Calculated properties

Q: What does HSE give for a chromium-for-boron substitution (Cr_B) in zincblende BN (charge 0, spin 3/2, about C2v symmetry, nucleus: B with 4 N at 1.53 to 1.58 Å, 2.66 Å from the atom with the most spin, mean of 4 alike) (remark: in a test radical the isotropic part was over 25% off the all-electron value)?
A: The boron-11 hyperfine tensor eigenvalue closest to zero is 4.81 MHz, the principal ¹¹B hyperfine coupling constant with the second-largest absolute value is 5.12 MHz, the ¹¹B principal hyperfine component A_zz (largest in magnitude) is 8.87 MHz and the core contribution to A_iso(¹¹B) is -0.29 MHz.